First-principles data

| formula | space group | method | remark | result |
|---|---|---|---|---|
| Ge7Sn3 | Imm2, No. 44 | DFT (PBEsol) | - | shear sound speed (polycrystalline) 2.480 km s⁻¹; θD from elastic constants 275.8 K |
| RuLaCa2O6 | P-1, No. 2 | HSE06 hybrid DFT | not the ground state | E_f -2.42 eV per atom |